Calculated properties

r²SCAN gives ZrGeSiN4 (I2_12_12_1) an a-axis length of 6.027 Å, a unit-cell edge length b of 7.076 Å and a cell parameter along the c axis of 7.343 Å.
GGA-PBEsol predicts that a Cd-for-In substitution (Cd_In) (next to 3 Bi, 6 In and 3 Sn) in In3SnBi (C2/m) (site fraction 1/18) (remark: doubtful) has a D(E) averaged from about 0.4 eV below to about 0.4 eV above EF of 0.457 states/eV per atom.
GGA-PBEsol predicts that a (10-10) surface slab of Au5Al (approximately 13 Å in thickness, {11-20}-oriented in the parent hexagonal frame, silver in place of the outermost gold) has an average nearest-neighbour interatomic distance of 2.774 Å, a thickness t measured between outermost atomic centres of 11.37 Å and a nearest-neighbour separation between a substitutional atom and the host film of 2.731 Å.
HSE12s+SOC gives the (101) surface of Sc3RhAu2 (P4/mmm) (9.4 Å film) a workfunction of 3.53 eV.
rev-vdW-DF2 predicts that a neutral Se monovacancy (V_Se) (site 4 of 4) in Ge8S3Se4Te (Pm) (32-atom supercell) has a computed largest energy gap near the Fermi level of 0.404 eV and a computed E_LUMO − E_HOMO of 0.404 eV.
TM predicts that a Ge-for-Mn substitution (Ge_Mn) in L12 MnPt3 (Pm-3m) (site fraction 1/8) has a D(E) averaged from about 0.4 eV below to about 0.4 eV above EF of 0.759 states/eV per atom, a spin polarisation in the vicinity of the Fermi level of 23.41 %, a total spin moment per cell of 31.12 μ_B and a highest spin moment of any atom of 3.836 μ_B.
HSE predicts that the (110) surface of HfZrRuRh (F-43m) (4.6 Å film) has a computed energy band gap of 0.00 eV.
r²SCAN predicts that Y4Pt4GaSn (P4/m) (remark: doubtful: the cell and its end members may not have kept one structure) has a ΔH_mix relative to Y2Pt2Sn (P4/mbm) and Y2Pt2Ga (P4/mbm) of 2.266 meV atom⁻¹.